HSE06 predicts that CdSiTeO₆ (space group P312, no. 149) has an average volume per atom of 11.4 Å3/atom.
HSE06 predicts that ScAg₂Si₂ (space group I4/mmm, no. 139) has an average volume per atom of 17.5 Å3/atom.
PBEsol gives Tl4As3Bi (space group Amm2) a formation enthalpy of 0.20 eV atom⁻¹.
Hartree-Fock gives Al3P2As (space group I-4m2) (+1% biaxial strain in the (001) plane) an average volume per atom of 22.0 Å3/atom.
Stillinger-Weber (force field) gives Hg₂ZnSeTe₂ (space group Imm2, no. 44) an average volume per atom of 29.8 Å3/atom.
SevenNet-0 (machine-learned potential) predicts that FeSi-type RuSi (space group P2₁3, no. 198) (biaxially strained by +2.25% in the (001) plane) has a strain energy per atom of 6.172 meV per atom and an average in-plane stress (σxx + σyy)/2 (tensile > 0) of 3.415 GPa.
r²SCAN predicts that TaNb₃CN (space group Cm, no. 8) has an average volume per atom of 13.9 Å3/atom.
r²SCAN gives ordered In₀.₂₅Al₀.₇₅P (space group P3m1, no. 156) a lattice constant a of 3.937 Å, a cell parameter along the c axis of 12.98 Å, a mass density of 3.047 g cm⁻³ and an average nearest-neighbor distance of 2.392 Å.
HSE06 gives BeMg₄SSe₄ (space group R3m, no. 160) a calculated Eg (direct) of 3.596 eV, a hole conductivity effective mass (directional harmonic mean) of 0.644 mₑ, a shear modulus (VRH average) of 19.78 GPa, an aggregate Young's modulus Y (VRH) of 52.94 GPa, a single-crystal elastic constant C11 of 82.89 GPa and a single-crystal elastic constant C12 of 39.70 GPa.
PBEsol gives CaCuTeF (space group P4/nmm, no. 129) ((001) biaxial strain, ε∥ = +1.5%, ε⊥ = 0) (remark: without LO-TO splitting) a highest Γ-point phonon frequency of 268 1/cm.
r²SCAN predicts that CaRhO₆Br (space group P312, no. 149) (in the CaRhO₆I lattice) (remark: without LO-TO splitting) has a highest Γ-point phonon frequency of 674 1/cm.
B3LYP predicts that ordered CdS₀.₅Te₀.₅ (space group P-4m2, no. 115) (uniaxial ε_[100] = +3.6%, ε⊥ = 0) has a calculated Eg (direct) of 1.413 eV.
r²SCAN gives CuHg₂GaTe₃S (space group Cm, no. 8) (biaxially strained by +2.4% in the (001) plane) a strain energy per atom of 5.102 meV per atom and an average in-plane stress (σxx + σyy)/2 (tensile > 0) of 1.153 GPa.
r²SCAN gives FePd₂Cu (space group P4/mmm, no. 123) (-1.5% strain applied along the [001] axis) a DOS within ~0.2 eV of EF of 0.593 states/eV per atom, a ⟨vF⟩ of 4.814 10⁵ m/s, a spin polarization ratio near the Fermi energy of -59.50 % and a largest single-site spin moment (m_max) of 3.377 μB.
PBEsol predicts that RbScO₂ (space group P6₃/mmc, no. 194) (1.5 GPa) (remark: without LO-TO splitting) has a highest Γ-point phonon frequency of 591 1/cm.
HSE06+D3(BJ) gives Bi2Sb2SeSTe4 (space group P2/m) (remark: doubtful: it includes the strain energy of another functional's geometry) an energy of mixing ΔE_mix (reference states: BiSbSeTe₂ and BiSbSTe₂, both in space group P2/m) of 4.030 meV per atom.